First-principles data

Crystal, Space group, System, Functional, Remark, Result
B1 barium telluride, -, "(110) slab, t_film = 12.5 Å", PBE, -, calculated smallest valence-to-conduction band gap at the same k-point 1.239 eV
SnSi₂, I-4m2, "(100) slab, 6.2 Å film with H-terminated surfaces", SCAN, -, VBM depth below vacuum 4.81 eV
Mo₂SSe₃, P3m1, "antimony-on-molybdenum substitution (next to 6 Se), 1 of 8 replaced", PBE+D3(BJ), -, net magnetic moment of the simulation cell (spin only) 1.001 μ_B; maximum local spin moment 0.224 μ_B
orthorhombic calcium bromide, -, "(001) slab, t_film = 10.8 Å", PBE+D3(BJ), doubtful: it includes the strain energy of another functional's geometry, surface energy per unit area 0.49 J/m²
TaWMo2Se8, Pmm2, "neutral W-on-Mo antisite (site 2 of 2), 24-atom cell", optB88-vdW, doubtful, "near-Fermi-level density of states (DOS, window half-width ≈ 0.4 eV) 0.273 states/eV per atom"
InLiO, P4/mmm, "neutral O vacancy, under -1.5% of biaxial strain in the (001) plane (on the ordered crystal's own axes), 24-atom cell, from the pure elements", BLYP, doubtful: it includes the strain energy of another functional's geometry, energy of formation 1.78 eV
GaAl2As3, Imm2, "(010) surface, 12.2 Å film", LDA, -, calculated smallest valence-to-conduction band gap at the same k-point 1.400 eV
W₄S₇Se, P3m1, "iodine-on-sulfur substitution (site 1 of 7), 1 of 28 replaced", PBE+D3(BJ), -, cell parameter a 3.174 angstrom; c lattice constant 24.73 angstrom; average nearest-neighbor distance at the 3-coordinate dopant site 2.794 angstrom; atomic volume change ΔΩ/Ω0 1.608 %
Ta₃BrCl₇, -, atomically thin sheet, PET-OMAD-S (machine-learned potential), -, ΔHf -1.27 eV per atom
InGa₂N₃, P3m1, "neutral indium-site vacancy (site 1 of 2), supercell size: 36 atoms, reference: pure elements", PBE, -, energy of formation 5.64 eV
AlInGa2Sb4, Pm, -, PBE, -, average distance from In to its 4 nearest neighbors 2.843 angstrom; average distance from Al to its 4 nearest neighbors 2.711 angstrom
2H-SiC, P63mc, "(10-10) surface, 13.3 Å film, hydrogen-capped", PET-OMat-S (machine-learned potential), -, surface formation energy with respect to the bulk and H₂ molecules -0.154 J/m²
Mg4GeSiO8, P3m1, "neutral Si-on-Mg antisite (site 1 of 2), 28-atom cell", PBE, -, mean radial shift ⟨Δr⟩ of the defect's first neighbours (negative if inward) 0.118 angstrom; maximum host-atom displacement Δr_max 0.312 angstrom
Cd₅ZnS₃Se₃, P3m1, "neutral selenium-site vacancy (site 2 of 3), 48-atom supercell", PBE0, -, calculated largest gap near EF 2.450 eV; calculated occupied-unoccupied gap 2.450 eV
LuLaTe₆, -, "neutral tellurium-site vacancy (next to 2 Lu and 4 Te) in a sheet, 32-atom supercell", PBE, doubtful, "near-Fermi-level density of states (DOS, window half-width ≈ 0.4 eV) 0.260 states/eV per atom"
MgZnO₂, P4/mmm, "(110) slab, t_film = 10.6 Å", MACE-MPA-0 (machine-learned potential), -, surface energy per unit area 0.67 J/m²